With r2SCAN+rVV10, we obtain for a Zr atom occupying a Ta lattice site (ZrTa) (next to 8 Co and 4 Ru) in Ta2Ru3Co3 (P-4m2, #115) (substituted fraction x = 1/8) a density of states N(E) averaged over approximately EF ± 0.4 eV of 1.035 states/eV per atom.
With PBEsol, we obtain for Sc2PN (P4/mmm, #123) a density of states N(E) averaged over approximately EF ± 0.4 eV of 0.098 states/eV per atom, a polycrystalline shear modulus in the Voigt-Reuss-Hill approximation of 95.73 GPa, a Young's modulus E in the Hill approximation of 231.4 GPa, a mixing energy relative to ScN and ScP in the Fm-3m structure of 404.4 meV atom⁻¹, a Poisson's ratio (Hill) of 0.209 and a longitudinal acoustic velocity (polycrystalline average) of 8.295 km s⁻¹.
Calculations on a neutral missing Sc atom (VSc) (next to 12 Ni and 4 Sc) in Sc3Ni8In (P3m1, #156) (simulation box of 36 atoms) with HSE06 yield a density of states N(E) averaged over approximately EF ± 0.4 eV of 0.479 states/eV per atom.
Calculations on a Ga atom occupying a Ge lattice site (GaGe) (next to 2 C and 2 Ge) in Ge4SiC (I-4m2, #119) (substituted fraction x = 1/20) with OFR2 yield a density of states N(E) averaged over approximately EF ± 0.4 eV of 0.140 states/eV per atom.
With HSE06, we obtain for a neutral missing Pd atom (VPd) (site 1 of 3) in SrPd12 (Immm, #71) (simulation box of 26 atoms) a density of states N(E) averaged over approximately EF ± 0.4 eV of 0.930 states/eV per atom.
With LDA, we obtain for Ag5Al7 (Pm) a density of states N(E) averaged over approximately EF ± 0.4 eV of 0.322 states/eV per atom.
Calculations on TiRh2Ge (I4/mmm, #139) with SG4 yield a density of states N(E) averaged over approximately EF ± 0.4 eV of 0.511 states/eV per atom.
With OFR2, we obtain for a neutral missing Sr atom (VSr) (15-fold site) in Sr3Zn3Al (P-1, #2) (simulation box of 28 atoms) a density of states N(E) averaged over approximately EF ± 0.4 eV of 0.678 states/eV per atom.
With r²SCAN, we obtain for a neutral Pt-on-Sn antisite (PtSn) in Pt5AlSn (P4/mmm, #123) (simulation box of 28 atoms) a density of states N(E) averaged over approximately EF ± 0.4 eV of 0.611 states/eV per atom.
With r2SCAN+SOC, we obtain for Zr2Zn3Ga3 (Pmmm, #47) a density of states N(E) averaged over approximately EF ± 0.4 eV of 0.244 states/eV per atom.
With PBEsol, we obtain for RhCuAl (Fmmm) a density of states N(E) averaged over approximately EF ± 0.4 eV of 0.393 states/eV per atom.
With r²SCAN, we obtain for Hf3Se (I-4, #82) a density of states N(E) averaged over approximately EF ± 0.4 eV of 0.596 states/eV per atom.
Calculations on neutral interstitial C (C_{i}) in Ca6Ag16N (Im-3m, #229) (simulation box of 46 atoms) with HSE06 yield a density of states N(E) averaged over approximately EF ± 0.4 eV of 0.318 states/eV per atom.
With r²SCAN, we obtain for Y5AgSe3S (Cm, #8) a density of states N(E) averaged over approximately EF ± 0.4 eV of 0.467 states/eV per atom and a mixing energy relative to Y5AgSe4 and Y5AgS4 in the C2/m structure of 3.929 meV atom⁻¹.
Calculations on a Zn atom occupying an Ir lattice site (ZnIr) in Mn2IrCo2PtAl2 (P-4m2, #115) (substituted fraction x = 1/4) with r²SCAN yield a density of states N(E) averaged over approximately EF ± 0.4 eV of 0.333 states/eV per atom, a spin polarization around the Fermi energy of 33.26 %, a M_tot per cell of 38.85 Bohr magnetons and a largest single-site spin moment (m_max) of 3.517 Bohr magnetons.
With HSE12, we obtain for a neutral missing Ni atom (VNi) in NiCuSn2 (Pmma, #51) (simulation box of 32 atoms) a density of states N(E) averaged over approximately EF ± 0.4 eV of 0.333 states/eV per atom.
Calculations on TiPd7 (I4/mmm, #139) with N12 (remark: doubtful) yield a density of states N(E) averaged over approximately EF ± 0.4 eV of 0.845 states/eV per atom.
Calculations on a Ga atom occupying an Au lattice site (GaAu) in CrPt6Au (P4/mmm, #123) (substituted fraction x = 1/4) with r2SCAN+rVV10 yield a density of states N(E) averaged over approximately EF ± 0.4 eV of 0.982 states/eV per atom, a spin polarization around the Fermi energy of 28.65 % and a largest single-site spin moment (m_max) of 2.942 Bohr magnetons.
With HSE06, we obtain for a Hf atom occupying a Sc lattice site (HfSc) (site 1 of 2) in CaSc4Se5 (C2/m, #12) (substituted fraction x = 1/12) a density of states N(E) averaged over approximately EF ± 0.4 eV of 0.327 states/eV per atom.
Calculations on ScInTe2 (R3m) with HSE06 (remark: doubtful: the average over energy may be far from the value at the Fermi level itself, and can even change the other way) yield a density of states N(E) averaged over approximately EF ± 0.4 eV of 0.161 states/eV per atom.
With r²SCAN, we obtain for a Cu atom occupying an Au lattice site (CuAu) (8-fold site) in Ba3Au8Sn3 (C2/m, #12) (x_Cu = 6.25%) a density of states N(E) averaged over approximately EF ± 0.4 eV of 0.394 states/eV per atom.
With r2SCAN+rVV10, we obtain for an As atom occupying a Ni lattice site (AsNi) in CrB-type NiB (substituted fraction x = 1/12) a density of states N(E) averaged over approximately EF ± 0.4 eV of 0.389 states/eV per atom.
With LDA, we obtain for B substituting for N in CaCo2Si2N (I4/mmm) (1 in 5) a density of states N(E) averaged over approximately EF ± 0.4 eV of 0.439 states/eV per atom.
With HSE03, we obtain for Hf substituting for Nb in NbCoAl (I4mm) (1 in 9) a density of states N(E) averaged over approximately EF ± 0.4 eV of 0.372 states/eV per atom, a spin polarization around the Fermi energy of -11.05 %, a M_tot per cell of 15.06 Bohr magnetons and a largest single-site spin moment (m_max) of 1.738 Bohr magnetons.